At the r2SCAN meta-GGA level, La2Pd2Zn3 (space group C2/m) shows a n(La 5d) per atom summed over filled states of 2.5, an occupied La 5d band centre relative to E_F of -2.23 eV, a n(La 4f) per atom summed over filled states of 0.2, an occupied La 4f band centre relative to E_F of -1.93 eV, a n(Pd 4d) per atom summed over filled states of 9.4 and an occupied Pd 4d band centre relative to E_F of -3.48 eV.

At the r2SCAN meta-GGA level, ZrAuGa (space group P6_3mc) shows a formation enthalpy of -0.69 eV/atom.

At the r2SCAN meta-GGA level, FeRuRhGe (space group F-43m) shows a J_s of 1.01 T and a spin polarization at the Fermi level of -43 %.

At the r2SCAN+U+rVV10 level, Cs3Mo2I9 (space group P6_3/mmc) shows an electron effective mass of 1.90 mₑ.

At the r2SCAN+rVV10 level, LaY6Se8 (space group Fm-3m) shows an unscreened free-carrier plasma energy ħω_p of 4.14 eV, a ħω of the lowest plasmon of 2.03 eV, a width of the transparency window above the plasmon of 0.00 eV, a localised surface plasmon Q factor (−ε_1/ε_2) for 633 nm light of 0.31, a solar absorptance α_s (opaque) of 46 % and a luminous transmittance of a 10 nm thick film of 85 %.

According to HSE06 hybrid DFT, LiMnGeO4 (space group Imma) has a calculated bandgap of 2.92 eV.

According to r2SCAN meta-GGA, CaScAu2 (space group P4/mmm) has a real permittivity ε′ at 633 nm of -2.7 and an imaginary part of the relative permittivity at 633 nm of 7.9.

At the r2SCAN meta-GGA level, MgAg4Sb2 (space group R-3m) shows a real permittivity ε′ at 633 nm of 13 and an imaginary part of the relative permittivity at 633 nm of 28.

According to r2SCAN meta-GGA, Ti2Rh6B (space group Fm-3m) has an ε″ (interband, 0.5 eV) of 34, an ε″ (interband, 0.75 eV) of 39, an ε″ (interband, 1 eV) of 35, an ε″ (interband, 1.25 eV) of 23, an ε″ (interband, 1.5 eV) of 24 and an ε″ (interband, 2 eV) of 40.

At the r2SCAN shifted to the HSE06 gap level, Li5TlO4 (space group P4_2/nmc) shows a photon energy at which the direct absorption coefficient reaches 1 μm⁻¹ of 3.36 eV, a calculated onset energy in excess of the band gap E_g of 0.06 eV, a photon energy at which the direct absorption coefficient reaches 10 μm⁻¹ of 3.68 eV, an α_direct at λ = 589 nm of 0.00 per μm and a maximum theoretical PV efficiency for a 0.5-micrometer-thick absorber (direct absorption only) of 1.9 %.

At the r2SCAN meta-GGA level, Sc2Pd2Ga (space group Immm) shows an unscreened free-carrier plasma energy ħω_p of 4.35 eV, a minimum unscreened plasma energy over polarizations of 2.21 eV, a ħω of the lowest plasmon of 12.66 eV, a localised surface plasmon Q factor (−ε_1/ε_2) for 633 nm light of 0.24, a solar absorptance α_s (opaque) of 44 % and a luminous transmittance of a 10 nm thick film of 36 %.

At the r2SCAN+U level, BaCoRhO6 (space group P1) shows a first-neighbor distance r(Co–O) of 1.81 Å, a first-neighbor distance r(Rh–O) of 1.91 Å and a first-neighbor distance r(Ba–O) of 2.65 Å.

According to r2SCAN meta-GGA, Nd2Co3Ge5 (space group Ibam) has a DOS(E_F) of 0.51 per eV per atom.

According to r2SCAN+U, LiLuMnO3 (space group Cmcm) has a DOS effective mass m_d* of the conduction band of 0.50 mₑ, an effective density of states in the conduction band at 300 K of 8.9e+18 cm^-3, a separation between the lowest conduction band and the next one of the same spin of 1.27 eV, an effective mass of a hole (m*_h) of 9.5 mₑ, a m_dh* of 14 mₑ and a valence band effective density of states N_v at 300 K of 1.3e+21 cm^-3.

At the r2SCAN+U level, Fe2V4O13 (space group P21/c) shows an electron effective mass m_e* along the b direction of 11 mₑ and an electron effective mass m_e* at 8° from the (001) normal of 16 mₑ.

According to r2SCAN+rVV10 shifted to the HSE06 gap, LaHBrF (space group R-3m) has an ordinary refractive index at 589 nm of 1.98 and a refractive index n_c at 589 nm of 1.88.

According to r2SCAN+rVV10, Cs6Cl5 (space group C2/m) has an average Bader volume of Cs of 44.7 Å³ and an average Bader volume of Cl of 40.5 Å³.

At the r2SCAN meta-GGA level, IrInGe (space group Pnma) shows a formation enthalpy of -0.24 eV/atom.

At the r2SCAN meta-GGA level, BaAuIn6 (space group P4/mmm) shows a minimum In–In interatomic distance of 2.79 Å, a first-neighbor distance r(Au–In) of 2.90 Å and a first-neighbor distance r(Ba–In) of 3.77 Å.

At the r2SCAN+rVV10 level, KTlTaCl6 (space group P-31c) shows a calculated minimum direct band gap of 0.45 eV and a bandgap calculated with spin–orbit coupling (SOC) of 0.34 eV.

According to r2SCAN meta-GGA, Ba2LaTaO6 (space group C2/m) has a second-order elastic constant C44 of 35.9 GPa, a second-order elastic constant C55 of 66.1 GPa, a second-order elastic constant C66 of 29.7 GPa, a second-order elastic constant C15 of 9.0 GPa, a second-order elastic constant C25 of -16.6 GPa and a second-order elastic constant C35 of -14.5 GPa.

According to r2SCAN meta-GGA, SrPdSn (space group C2/m) has an ε″ (interband, 0.5 eV) of 24, an ε″ (interband, 0.75 eV) of 28, an ε″ (interband, 1 eV) of 30, an ε″ (interband, 1.25 eV) of 27, an ε″ (interband, 1.5 eV) of 19 and an ε″ (interband, 2 eV) of 11.

According to r2SCAN meta-GGA, Y3GaOS (space group P21/m) has a magnitude of C_Q(O) of 0.270 MHz, a maximum oxygen nuclear quadrupole resonance (NQR) frequency of 0.080 MHz, a S-site V_zz of 0.98 ×10²¹ V/m², an asymmetry parameter of the electric field gradient at S of 0.55, a magnitude of C_Q(S) of 1.65 MHz and a maximum sulfur nuclear quadrupole resonance (NQR) frequency of 0.863 MHz.

At the r2SCAN meta-GGA level, LaRhPN (space group P4/nmm) shows a Drude plasma energy ħΩ_p of 2.69 eV, a Fermi velocity v_F (rms) of 3.14 ×10⁵ m/s, a ρ_0λ product of 23.3 ×10⁻¹⁶ Ω m², a plasma frequency along the direction where it is lowest of 2.38 eV, a maximum plasma frequency of 3.23 eV and a resistivity scaling figure of merit ρλ for the best axis of 15.8 ×10⁻¹⁶ Ω m².